Calculated properties

Crystal	Space group	Case	Functional	Remark	Result
Ti3CN2	P-1, No. 2	-	DFT-r2SCAN	-	density of electronic states g(E) within roughly 0.4 eV on either side of the Fermi level 0.343 states/eV per atom
SnPtSe4	P2/m, No. 10	Bi_{Se} (next to 1 Pt and 2 Sn), 1/16 substitution	rev-vdW-DF2	-	density of electronic states g(E) within roughly 0.4 eV on either side of the Fermi level 0.278 states/eV per atom
Nb2WVO8	P2/m	F substituting for O (next to 1 Nb and 2 V), 6.25% F	DFT (LDA)	doubtful: the cells may differ in a second way, such as a distortion that only some of them made, so their differences needn't come from the stated change	density of electronic states g(E) within roughly 0.4 eV on either side of the Fermi level 0.414 states/eV per atom; total spin moment per cell 0.000 μ_B; maximum atom-resolved spin moment 0.000 μ_B
Al	Fm-3m	neutral Al vacancy, 27-atom cell	optB86b-vdW	doubtful: the k-mesh, or the interpolation on it, may be too coarse	density of electronic states g(E) within roughly 0.4 eV on either side of the Fermi level 0.374 states/eV per atom